## ScV2 in P6/mmm, +3% biaxial strain in the (0001) plane, other dimensions held
r²SCAN results
near-Fermi-level density of states (DOS, window half-width ≈ 0.2 eV): 0.824 states/eV per atom
average band velocity magnitude at E$_{F}$: 3.108 10⁵ m/s
strain-induced change in total energy: 26.73 meV per atom
mean in-plane stress σ$_{∥}$ (positive = tensile): 8.162 GPa

## Au$_{2}$HgSiS$_{2}$Se$_{2}$ in #42
TASK results
reciprocal of the direction-averaged inverse hole effective mass: 0.145 m0

## In$_{3}$GaPAs$_{3}$ in #8
HSE06 results
computed lowest direct bandgap: 0.653 eV

## WMo$_{2}$Se$_{6}$ in #187, +3% (0001) biaxial strain
HSE06+D3 results
computed bandgap: 1.05 eV

## ErAgTe$_{2}$ in #113
PBEsol results
remark: doubtful: the cells may be in different spin or electronic states, so their differences needn't come from the stated change
a-axis lattice constant: 6.910 angstrom
c-axis lattice parameter: 4.737 angstrom

## ZrNbMnFe in #216
PET-OMat-S (machine-learned potential) results
formation enthalpy: -0.13 eV per atom

## K2SrCd2Te4 in C2/m
HSE06 results
formation enthalpy: -1.10 eV per atom

## GeSi$_{3}$C$_{3}$Sn in #156, [0001] axis strained uniaxially by -1%
rMS-RPBEl results
computed bandgap: 0.00 eV